MnPd₂In [Fm3̄m], (001)-plane biaxial strain: +0.75%; DFT-HSE06; net magnetic moment 1.17 μB/atom
zirconium germanate [Pmn2₁]; DFT-r2SCAN; mean electron effective mass 0.43 m_e